Computed values

## Y$_{3}$Te$_{2}$Se in I4/mmm, no. 139, (110) surface plane, 5.9 Å slab
DFT-r2SCAN results
average DOS within approximately ±0.2 eV of the Fermi level: 0.402 states/eV per atom

## Zn$_{4}$Ba$_{3}$Ge$_{2}$ in C2/m, no. 12, neutral B interstitial ($\mathrm{B_{i}}$), 27-atom cell, μ$_{i}$ = μ$_{i}$(pure element)
DFT-r2SCAN results
formation enthalpy: 1.86 eV

## NbSn$_{3}$TiS$_{10}$ in P3m1, no. 156
DFT-r2SCAN results
average DOS within approximately ±0.4 eV of the Fermi level: 0.216 states/eV per atom

## Al$_{2}$Nb$_{3}$C in P4$_{1}$32, no. 213
PET-OMAD-S (machine-learned potential) results
ΔH$_{f}$: -0.50 eV atom⁻¹

## Zn$_{3}$MgSe$_{4}$ in P-43m, no. 215, neutral Se-site vacancy ($\mathrm{V_{Se}}$), 32-atom simulation cell
TM results
computed widest gap in the density of states around E$_{F}$: 2.071 eV
computed E$_{gap}$ (HOMO-LUMO): 2.071 eV

## Co$_{6}$Nb$_{5}$Ta$_{2}$ in R-3m, no. 166
DFT-HSE06 results
remark: doubtful: it includes the strain energy of another functional's geometry
ΔH$_{f}$: 0.12 eV atom⁻¹

## CdLiRb$_{2}$F$_{6}$ in Fm-3m, no. 225, Mg at the Li position ($\mathrm{Mg_{Li}}$), 1/4 substitution
DFT-HSE06 results
average DOS within approximately ±0.4 eV of the Fermi level: 0.324 states/eV per atom

## RhPdNi2Ge2 in P4mm, neutral Rh vacancy, 24-atom cell
DFT-r2SCAN results
average DOS within approximately ±0.4 eV of the Fermi level: 0.349 states/eV per atom

## Ti$_{4}$HfC$_{5}$ in C2/m, no. 12
DFT-r2SCAN results
average DOS within approximately ±0.2 eV of the Fermi level: 0.131 states/eV per atom

## ZnBeS$_{2}$ in Cm, no. 8, (010) surface plane, 9.0 Å slab
DFT-HSE06 results
mean NN distance: 2.128 Å
vertical distance between the film's topmost and bottommost nuclei: 7.632 Å
separation of the closest pair of atoms: 2.016 Å

## Cd5S2Se3 in I-4m2, (100) surface, 8.5 Å film
HSEsol results
E$_{vac}$ − E$_{VBM}$: 6.37 eV

## Zn$_{2}$Cd$_{3}$MgO$_{6}$ in Pm, no. 6
DFT-PBEsol results
computed E$_{gap}$ (HOMO-LUMO): 0.177 eV

## VMo$_{3}$S$_{6}$Se$_{2}$ in Pm, no. 6, neutral Se-site vacancy ($\mathrm{v_{Se}}$) (next to 1 Mo and 2 V), 24-atom simulation cell
r2SCAN+D3(BJ) results
remark: doubtful: the average over energy may be far from the value at the Fermi level itself, and can even change the other way
average DOS within approximately ±0.4 eV of the Fermi level: 0.205 states/eV per atom

## inverse perovskite SnCa$_{3}$O, Bi at the Sn position ($\mathrm{Bi_{Sn}}$), 1/8 substitution
MACE-MPA-0+D3(BJ) (machine-learned potential) results
ΔE$_{sub}$: 0.02 eV

## SrAuF4 in I4/mcm, neutral Au interstitial, 24-atom cell
optB88-vdW results
average DOS within approximately ±0.4 eV of the Fermi level: 0.302 states/eV per atom

## alpha-cristobalite SiO$_{2}$, (001) surface plane, 5.3 Å slab
optB88-vdW results
E$_{vac}$ − E$_{VBM}$: 8.11 eV
expt.: SiO2 (amorphous): ionisation energy = 9.4 eV